Simulation summary

At the r²SCAN level, monoclinic Ta<sub>5</sub>F (space group C2/m) (spin-paired calculation) shows a ΔH<sub>f</sub> of -0.64 eV/atom.
At the r2SCAN+rVV10 level, AlC (space group R-3m) shows a ΔH<sub>f</sub> of -0.13 eV/atom.
According to r²SCAN, orthorhombic AlHf<sub>3</sub>N<sub>5</sub> (space group Cmcm) has a ΔH<sub>f</sub> of -1.72 eV/atom.
Experimentally, GeTe (R3m) has a formation enthalpy of -33.5 kJ/mol. At the r2SCAN+rVV10 level, GeTe (space group R-3m) shows a ΔH<sub>f</sub> of -0.07 eV/atom.
According to r²SCAN, TmScCr4Si4 (space group P4/mmm) has a ΔH<sub>f</sub> of -0.51 eV/atom.
According to r²SCAN, hexagonal ordered Nb<sub>3</sub>Mn<sub>3</sub>Ge<sub>0.75</sub>Si<sub>1.25</sub>B (space group P-6) has a ΔH<sub>f</sub> of -0.50 eV/atom.
According to r2SCANh, MgBeH4 (space group Cmcm) has a ΔH<sub>f</sub> of -0.17 eV/atom.
At the r²SCAN level, trigonal ScIn<sub>5</sub>O<sub>4</sub> (space group P-3m1) shows a ΔH<sub>f</sub> of -1.69 eV/atom.
According to r²SCAN, K3RhO2 (space group Pnma) has a ΔH<sub>f</sub> of -1.10 eV/atom.
At the r²SCAN level, orthorhombic ScGaAl<sub>2</sub>O<sub>6</sub> (space group Pna2<sub>1</sub>) shows a ΔH<sub>f</sub> of -3.11 eV/atom.
According to r2SCAN+U, La4Cu4O9 (space group Pmm2) has a ΔH<sub>f</sub> of -2.49 eV/atom.
According to r2SCAN+rVV10, W15Sb14 (space group P-3m1) (no spin) has a ΔH<sub>f</sub> of 0.10 eV/atom.
According to r2SCAN+rVV10, SnW2Se6 (space group P3) has a ΔH<sub>f</sub> of -0.55 eV/atom.
According to r2SCAN+U, orthorhombic Fe<sub>2</sub>VO<sub>4</sub> (vanadium ferrite) (space group Imma) has a ΔH<sub>f</sub> of -1.94 eV/atom.
At the rev-vdW-DF2 level, monoclinic SnSiSe<sub>3</sub> (space group Cc) shows a ΔH<sub>f</sub> of -0.38 eV/atom.
At the r2SCAN+rVV10 level, NbV7Te8 (space group P-3m1) shows a ΔH<sub>f</sub> of -0.57 eV/atom.